First-principles data

PBEsol predicts that Fe2CoPtNi2 [P4mm] (-0.8% biaxial strain in the (110) plane) has a N(E) within ~0.2 eV of EF of 0.990 states/eV per atom, a spin polarisation in the vicinity of the Fermi level of -58.97 %, a largest local spin magnetic moment μ_spin of 2.689 μ_B, a strain energy Es of 1.196 meV per atom and a direction-averaged in-plane stress σip (positive for tension) of -2.050 GPa. LDA predicts that ScNbV2P2 [I4mm] has a N(E) within ~0.2 eV of EF of 0.634 states/eV per atom. r2SCAN+D3(BJ) gives YMgAl4 [F-43m] a N(E) within ~0.2 eV of EF of 0.635 states/eV per atom. optB86b-vdW predicts that ZnTi4 [#139] ((100) plane strained biaxially by +1.2%) has a N(E) within ~0.2 eV of EF of 1.326 states/eV per atom. r2SCAN predicts that HfZr3Pt2 [P4mm] has a N(E) within ~0.2 eV of EF of 0.489 states/eV per atom. LDA (VWN) predicts that Mo6VTi [#123] has a N(E) within ~0.2 eV of EF of 0.607 states/eV per atom. r2SCAN-L gives Pt2TaAl [#25] (in the MgTaPt2 lattice) a N(E) within ~0.2 eV of EF of 0.483 states/eV per atom and a Fermi velocity averaged over the Fermi surface of 4.470 10⁵ m/s. r2SCAN predicts that TaHfSi2C4 [#156] has a N(E) within ~0.2 eV of EF of 0.362 states/eV per atom. AM05 predicts that VIr2Zn [P4/mmm] (at 8 GPa) has a N(E) within ~0.2 eV of EF of 0.725 states/eV per atom and a Fermi velocity averaged over the Fermi surface of 5.198 10⁵ m/s. r2SCAN predicts that Hf4N [#221] (under uniaxial strain of -2.25% in the [001] direction, other dimensions fixed) has a N(E) within ~0.2 eV of EF of 0.830 states/eV per atom, a strain energy Es of 7.368 meV per atom and a stress along the uniaxial loading direction (positive for tension) of -5.810 GPa. r2SCAN+SOC predicts that Fe7Al2 [P-3m1] (+3.6% biaxial strain in the (0001) plane) has a N(E) within ~0.2 eV of EF of 0.530 states/eV per atom, a largest local spin magnetic moment μ_spin of 2.695 μ_B and a maximum magnitude of the site-projected orbital moment of 0.061 μ_B. revTPSS gives Pt2RhSc [#123] (-2% strain applied along the [100] axis) a N(E) within ~0.2 eV of EF of 0.789 states/eV per atom, a Fermi velocity averaged over the Fermi surface of 4.446 10⁵ m/s, a strain energy Es of 4.361 meV per atom and a stress along the uniaxial loading direction (positive for tension) of -4.304 GPa. mBEEF gives Ta4CN3 [#25] a N(E) within ~0.2 eV of EF of 0.385 states/eV per atom. PBEsol predicts that Cu2AgAl [#10] (in the NiAgCu2 lattice) has a N(E) within ~0.2 eV of EF of 0.288 states/eV per atom, a Fermi velocity averaged over the Fermi surface of 8.950 10⁵ m/s, a ħω_p (directional average) of 7.971 eV and a bulk resistivity × MFP, directional mean of 8.297 10⁻¹⁶ Ω m². LDA predicts that Ti5Rh4Cu [#123] (remark: doubtful) has a N(E) within ~0.2 eV of EF of 1.113 states/eV per atom. vdW-DF-cx gives AuPdCuZr [#47] a N(E) within ~0.2 eV of EF of 1.091 states/eV per atom and a Fermi velocity averaged over the Fermi surface of 2.913 10⁵ m/s. MS-PBEl predicts that Lu3InS [Pm-3m] (on the lattice of Sc3InS) has a N(E) within ~0.2 eV of EF of 0.383 states/eV per atom. r2SCAN gives AgAuZrMg [#216] a N(E) within ~0.2 eV of EF of 0.434 states/eV per atom, a Fermi velocity averaged over the Fermi surface of 5.197 10⁵ m/s, a polycrystalline shear modulus in the Voigt-Reuss-Hill approximation of 37.34 GPa, a VRH-averaged elastic modulus E of 101.1 GPa, a single-crystal elastic constant C11 of 141.9 GPa and a single-crystal elastic constant C12 of 101.3 GPa. r2SCAN+rVV10 predicts that MoHfSe2Te2 [#156] has a N(E) within ~0.2 eV of EF of 0.300 states/eV per atom. PBEsol predicts that PdTiZr [#129] has a N(E) within ~0.2 eV of EF of 0.835 states/eV per atom. HSEsol gives Cu3Ru5 [#187] a N(E) within ~0.2 eV of EF of 0.539 states/eV per atom. PBEsol predicts that L21 GaFe2V has a N(E) within ~0.2 eV of EF of 0.154 states/eV per atom, a Fermi velocity averaged over the Fermi surface of 2.158 10⁵ m/s, a polycrystalline shear modulus in the Voigt-Reuss-Hill approximation of 133.3 GPa, a VRH-averaged elastic modulus E of 339.2 GPa, a single-crystal elastic constant C11 of 412.6 GPa and a single-crystal elastic constant C12 of 165.9 GPa. LDA predicts that Cu2Ni [#164] has a N(E) within ~0.2 eV of EF of 0.598 states/eV per atom and a Fermi velocity averaged over the Fermi surface of 4.713 10⁵ m/s. TM predicts that D022 Ni3V [#139] ((001) plane strained biaxially by +0.75%) has a N(E) within ~0.2 eV of EF of 0.638 states/eV per atom, a Fermi velocity averaged over the Fermi surface of 2.762 10⁵ m/s, a strain energy Es of 1.176 meV per atom and a direction-averaged in-plane stress σip (positive for tension) of 2.488 GPa. vdW-DF-C09 predicts that NiPd2 [#139] (under uniaxial strain of +3% in the [001] direction, other dimensions fixed) has a N(E) within ~0.2 eV of EF of 1.619 states/eV per atom, a Fermi velocity averaged over the Fermi surface of 2.648 10⁵ m/s, a spin polarisation in the vicinity of the Fermi level of -73.97 % and a largest local spin magnetic moment μ_spin of 0.878 μ_B. MN15-L gives Ga2CoRh3 [#164] a N(E) within ~0.2 eV of EF of 0.799 states/eV per atom, a spin polarisation in the vicinity of the Fermi level of -80.80 % and a largest local spin magnetic moment μ_spin of 2.316 μ_B. LDA predicts that VTiN [#129] has a N(E) within ~0.2 eV of EF of 0.453 states/eV per atom. LDA gives Ga2In2N3Sb [#160] (pressure: 16 GPa) (remark: doubtful) a N(E) within ~0.2 eV of EF of 0.284 states/eV per atom. r2SCAN predicts that PbAl4Ni [#123] has a N(E) within ~0.2 eV of EF of 0.338 states/eV per atom. PBEsol gives CsBiN [C2/m] (+2% biaxial strain in the (010) plane, other dimensions held) a N(E) within ~0.2 eV of EF of 0.574 states/eV per atom, a strain energy Es of 2.361 meV per atom and a direction-averaged in-plane stress σip (positive for tension) of 0.486 GPa. r2SCAN gives Al6ScY2 [#191] a N(E) within ~0.2 eV of EF of 0.347 states/eV per atom. rev-vdW-DF2 predicts that Sn3C [P63mc] has a N(E) within ~0.2 eV of EF of 0.490 states/eV per atom.